First-principles data

r2SCAN meta-GGA predicts that a free-standing 0.6 nm diameter [2-1-10] nanowire of WC (space group P$\bar{6}$m2, No. 187) (8 atoms per repeat, as W4C4) has a proportion of bulk bonds up to 2.64 Å long missing from the unrelaxed as-cut structure of 33 % and a fraction of atoms with CN < CN_bulk in the ideal bulk-truncated structure of 88 %.
GGA-PBEsol predicts that a free-standing 0.46 nm diameter [110] nanowire of CoAl (space group Pm-3m) (6 atoms per repeat, as Al3Co3) has a proportion of bulk bonds up to 2.93 Å long missing from the unrelaxed as-cut structure of 57 % and a fraction of atoms with CN < CN_bulk in the ideal bulk-truncated structure of 100 %.